Computed values

formula & symmetry & case & method & result & observed \\
\hline
CoO$_2$Rb & I-42d, No. 122 & - & r2SCAN+rVV10 & crystal density 4.71 g/cm3; cohesive energy (E$_{coh}$) 4.35 eV atom⁻¹ & CoO2Rb (orthorhombic, Pbca): density 4.46 g/cm³ (powder, directly measured, not X-ray density) \\
BiCa$_2$O$_6$V & Cmc2$_1$, No. 36 & - & DFT (r2SCAN) & crystal density 4.93 g/cm3; energy above the convex hull of competing phases -40 meV/atom; cohesive energy (E$_{coh}$) 5.52 eV atom⁻¹ & - \\
alpha-silver antimony sulfide & C2/c, No. 15 & - & r2SCAN+rVV10 & crystal density 5.25 g/cm3; energy above the convex hull of competing phases -4 meV/atom; cohesive energy (E$_{coh}$) 3.29 eV atom⁻¹ & density 5.29 g/cm³ (miargyrite, X-ray density from unit cell) \\
potassium sulphate (K$_2$SO$_4$) & C2/m, No. 12 & non-spin-polarized & DFT (PBE) & crystal density 2.47 g/cm3; cohesive energy (E$_{coh}$) 4.31 eV atom⁻¹ & K2SO4 (α): density 2.66 g/cm³ (293 K) \\
KSe$_6$Ta$_2$ & C2/m, No. 12 & - & DFT (r2SCAN) & crystal density 5.94 g/cm3; energy above the convex hull of competing phases 42 meV/atom; cohesive energy (E$_{coh}$) 4.42 eV atom⁻¹; DOS at the Fermi level 0.19 per eV per atom & - \\
AgH4BO4 & Pba2 & - & r2SCAN+rVV10 & crystal density 3.83 g/cm3; energy above the convex hull of competing phases 13 meV/atom; cohesive energy (E$_{coh}$) 4.34 eV atom⁻¹ & - \\
zircon (ZrSiO$_4$) & - & - & DFT (r2SCAN) & crystal density 4.63 g/cm3; energy above the convex hull of competing phases -40 meV/atom; cohesive energy (E$_{coh}$) 7.04 eV atom⁻¹ & density 4.7 g/cm³ (zircon, mineral) \\
B$_2$BeO$_4$ & Cc, No. 9 & non-spin-polarized & DFT (PBE) & crystal density 3.32 g/cm3; cohesive energy (E$_{coh}$) 6.43 eV atom⁻¹ & - \\
AsCr$_2$ & P4/nmm, No. 129 & - & DFT (PBE) & crystal density 7.37 g/cm3; energy above the convex hull of competing phases 87 meV/atom; cohesive energy (E$_{coh}$) 3.79 eV atom⁻¹; DOS at the Fermi level 0.72 per eV per atom & density 7.04 g/cm³ \\
CaGdAgS3 & C2/m & - & r2SCAN+rVV10 & crystal density 5.02 g/cm3; energy above the convex hull of competing phases 20 meV/atom; cohesive energy (E$_{coh}$) 4.98 eV atom⁻¹ & - \\
IrN$_3$Sr$_3$ & P6$_3$/m, No. 176 & - & DFT (PBE) & crystal density 6.00 g/cm3; energy above the convex hull of competing phases -60 meV/atom; cohesive energy (E$_{coh}$) 4.51 eV atom⁻¹; DOS at the Fermi level 0.70 per eV per atom & - \\
MgO & F-43m & - & DFT (r2SCAN) & crystal density 2.82 g/cm3; cohesive energy (E$_{coh}$) 5.10 eV atom⁻¹ & MgO (Fm-3m): cohesive energy 998.5 kJ/mol, or 5.174 eV per atom (standard enthalpy of atomization); MgO (periclase, Fm-3m): density 3.5 g/cm³ \\
SrCd2Si2 & I4/mmm & - & DFT (r2SCAN) & crystal density 5.43 g/cm3; energy above the convex hull of competing phases 32 meV/atom; cohesive energy (E$_{coh}$) 2.91 eV atom⁻¹; DOS at the Fermi level 0.17 per eV per atom & - \\
MnV$_3$ & Pm-3n, No. 223 & - & DFT (PBE) & crystal density 6.78 g/cm3; energy above the convex hull of competing phases 30 meV/atom; cohesive energy (E$_{coh}$) 5.13 eV atom⁻¹; DOS at the Fermi level 1.00 per eV per atom & - \\
Ni$_6$TiV & P6$_3$/mmc, No. 194 & - & DFT (r2SCAN) & crystal density 8.38 g/cm3; cohesive energy (E$_{coh}$) 4.98 eV atom⁻¹; DOS at the Fermi level 0.533 per eV per atom & - \\
N$_4$P$_2$Sr & Ama2, No. 40 & - & DFT (r2SCAN) & crystal density 3.99 g/cm3; energy above the convex hull of competing phases 27 meV/atom; cohesive energy (E$_{coh}$) 4.99 eV atom⁻¹ & - \\
KCu4As2 & R-3m & - & DFT (r2SCAN) & crystal density 5.91 g/cm3; energy above the convex hull of competing phases -19 meV/atom; cohesive energy (E$_{coh}$) 3.39 eV atom⁻¹; DOS at the Fermi level 0.27 per eV per atom & - \\
CsPbCl3 & P63mc & - & r2SCAN+rVV10 & crystal density 4.27 g/cm3; energy above the convex hull of competing phases 65 meV/atom; cohesive energy (E$_{coh}$) 3.34 eV atom⁻¹ & CsPbCl3 (cubic perovskite, Pm-3m): density 4.168 g/cm³ (323 K, X-ray) \\
cadmium telluride (CdTe) & I4$_1$md, No. 109 & - & r2SCAN+D4 & crystal density 7.07 g/cm3; DOS at the Fermi level 0.491 per eV per atom & CdTe (sphalerite, F-43m): density 5.8569 g/cm³ (298 K, X-ray density) \\
AsGdTe & P-62m, No. 189 & - & DFT (PBE) & crystal density 7.62 g/cm3; energy above the convex hull of competing phases 395 meV/atom; cohesive energy (E$_{coh}$) 3.84 eV atom⁻¹; DOS at the Fermi level 0.82 per eV per atom & - \\
Cl$_{20}$F$_6$Mn$_{12}$Ni & P-3, No. 147 & - & r2SCAN+U & crystal density 3.00 g/cm3 & - \\
AsF$_3$Fe$_2$ & I-4m2, No. 119 & - & r2SCAN+U & crystal density 3.80 g/cm3; energy above the convex hull of competing phases 340 meV/atom & - \\
BCa$_2$N$_5$ & R-3m, No. 166 & - & r2SCAN+rVV10 & crystal density 2.20 g/cm3; energy above the convex hull of competing phases 41 meV/atom; cohesive energy (E$_{coh}$) 5.23 eV atom⁻¹ & - \\
EuKP$_2$Pt$_2$ & P-3m1, No. 164 & - & DFT (r2SCAN) & crystal density 7.96 g/cm3; energy above the convex hull of competing phases 67 meV/atom; cohesive energy (E$_{coh}$) 4.51 eV atom⁻¹; DOS at the Fermi level 0.77 per eV per atom & - \\
Cl$_2$Cs$_2$O$_4$Os & P-4m2, No. 115 & - & r2SCAN+rVV10 & crystal density 3.84 g/cm3; energy above the convex hull of competing phases 36 meV/atom; cohesive energy (E$_{coh}$) 4.26 eV atom⁻¹ & - \\
Ag2GeTe3 & Cmc21 & - & r2SCAN+rVV10 & crystal density 6.04 g/cm3; energy above the convex hull of competing phases 19 meV/atom; cohesive energy (E$_{coh}$) 3.03 eV atom⁻¹ & - \\
zinc telluride (ZnTe) & - & - & DFT (r2SCAN) & crystal density 5.61 g/cm3; energy above the convex hull of competing phases -402 meV/atom; cohesive energy (E$_{coh}$) 2.44 eV atom⁻¹ & density 5.6 g/cm³ (zincblende, 300 K), cohesive energy 2.28 eV per atom (heats of formation) \\
BaGe2Te2 & P-3m1 & - & r2SCAN+rVV10 & crystal density 4.99 g/cm3; cohesive energy (E$_{coh}$) 3.66 eV atom⁻¹; DOS at the Fermi level 0.154 per eV per atom & - \\
BrLa$_2$Os$_2$ & R-3m, No. 166 & - & DFT (PBE) & crystal density 8.86 g/cm3; cohesive energy (E$_{coh}$) 6.03 eV atom⁻¹; DOS at the Fermi level 0.98 per eV per atom & - \\
Sr2FeTaO6 & I4/m & - & DFT (PBE) & crystal density 6.57 g/cm3; energy above the convex hull of competing phases 7 meV/atom; cohesive energy (E$_{coh}$) 6.10 eV atom⁻¹ & - \\
Hg4SeS3 & Pm & - & r2SCAN+rVV10 & crystal density 8.09 g/cm3; energy above the convex hull of competing phases 32 meV/atom; cohesive energy (E$_{coh}$) 2.08 eV atom⁻¹ & - \\
chromium antimonate (CrSbO$_4$) & P-42$_1$m, No. 113 & - & r2SCAN+U & crystal density 6.07 g/cm3; energy above the convex hull of competing phases -117 meV/atom & - \\